DFT results

trigonal Mn2Ga2Ge [P-3m1, trigonal] / r²SCAN+rVV10 / density of states N(E) averaged over approximately EF ± 0.2 eV: 0.532 states/eV per atom / spin polarization around the Fermi energy: -52.62 % / largest local magnetic moment (spin contribution): 2.719 μB
rhombohedral MoNi4 [R-3m, rhombohedral] / PBEsol+SOC (remark: doubtful) / density of states N(E) averaged over approximately EF ± 0.2 eV: 1.622 states/eV per atom
LaPdAuAg [R3m] / HSE / density of states N(E) averaged over approximately EF ± 0.2 eV: 0.341 states/eV per atom / average electron speed at the Fermi level: 6.335 10⁵ m/s
cubic Li6Ag2B [Fm-3m, cubic], in the Pd6Ag2B lattice / rev-vdW-DF2 / density of states N(E) averaged over approximately EF ± 0.2 eV: 0.400 states/eV per atom
tetragonal Hf2GaSb3 [P-4m2, tetragonal], P = 3 GPa / TPSS / density of states N(E) averaged over approximately EF ± 0.2 eV: 0.359 states/eV per atom
tetragonal LaMn2AlGaC [P4mm, tetragonal] / LDA / density of states N(E) averaged over approximately EF ± 0.2 eV: 0.557 states/eV per atom / spin polarization around the Fermi energy: -26.79 % / largest local magnetic moment (spin contribution): 0.715 μB
NbSi2 [Cmcm], -1.2% biaxial strain in the (001) plane / r²SCAN / density of states N(E) averaged over approximately EF ± 0.2 eV: 0.379 states/eV per atom / E(ε) − E(0): 4.073 meV atom⁻¹ / average in-plane stress (σxx + σyy)/2 (tensile > 0): -3.567 GPa
Ta3Ir [Pm-3n] / optB88-vdW / density of states N(E) averaged over approximately EF ± 0.2 eV: 0.442 states/eV per atom
TaGe [Pnma] / r²SCAN+SOC / density of states N(E) averaged over approximately EF ± 0.2 eV: 0.653 states/eV per atom
SrPd2Al [Pmmn] / HSE12s+SOC / density of states N(E) averaged over approximately EF ± 0.2 eV: 0.319 states/eV per atom
monoclinic Cu5Au [C2/m, monoclinic], in the Cu5In lattice / HSE / density of states N(E) averaged over approximately EF ± 0.2 eV: 0.226 states/eV per atom
TiMo2Ru3 [P4/mmm] / MS-PBEl / density of states N(E) averaged over approximately EF ± 0.2 eV: 0.826 states/eV per atom